Sn2CoCa (P4/nmm), at p = 6 GPa by PBEsol+DMFT -> highest long-lived on-site d-electron moment in the paramagnetic (PM) phase 0.267 Bohr magnetons, largest instantaneous d-shell magnetic moment 1.401 Bohr magnetons, quasiparticle mass enhancement factor m*/mb 1.308
Heusler GaMnCo2, (001) plane strained biaxially by +2.4% by PBEsol+DMFT -> highest long-lived on-site d-electron moment in the paramagnetic (PM) phase 3.243 Bohr magnetons, largest instantaneous d-shell magnetic moment 3.466 Bohr magnetons
VCr2CdO6 (R3), +1% axial strain in the [11-20] direction by PBEsol+DMFT -> highest long-lived on-site d-electron moment in the paramagnetic (PM) phase 2.912 Bohr magnetons, largest instantaneous d-shell magnetic moment 3.056 Bohr magnetons
YCrRh6 (P4/mmm) by PBEsol+DMFT -> highest long-lived on-site d-electron moment in the paramagnetic (PM) phase 0.840 Bohr magnetons, largest instantaneous d-shell magnetic moment 2.314 Bohr magnetons, quasiparticle mass enhancement factor m*/mb 1.324
D019 Fe3Ga (P63/mmc), +1% uniaxial strain along [0001] by PBEsol+DMFT -> highest long-lived on-site d-electron moment in the paramagnetic (PM) phase 1.498 Bohr magnetons, largest instantaneous d-shell magnetic moment 2.199 Bohr magnetons, quasiparticle mass enhancement factor m*/mb 3.856
fcc Fe (Fm-3m) by PBEsol+DMFT -> highest long-lived on-site d-electron moment in the paramagnetic (PM) phase 1.604 Bohr magnetons, largest instantaneous d-shell magnetic moment 2.338 Bohr magnetons, quasiparticle mass enhancement factor m*/mb 3.918
RhC6N6H3 (P-31m), (0001) plane strained biaxially by -2.4% by PBEsol+DMFT -> highest long-lived on-site d-electron moment in the paramagnetic (PM) phase 0.033 Bohr magnetons, largest instantaneous d-shell magnetic moment 1.214 Bohr magnetons
TiNb2Mn3 (P4/mmm), +2.4% uniaxial strain along [001] by PBEsol+DMFT -> highest long-lived on-site d-electron moment in the paramagnetic (PM) phase 0.286 Bohr magnetons, largest instantaneous d-shell magnetic moment 1.907 Bohr magnetons, quasiparticle mass enhancement factor m*/mb 1.378